Formula & Space group & Method & Conduction-band effective mass [mₑ] \\
\hline
BAlPSb & R3m, rhombohedral & GGA-PBEsol & 0.31 \\
Cd3ZnSeTe3 & Cm & HSE & 0.11 \\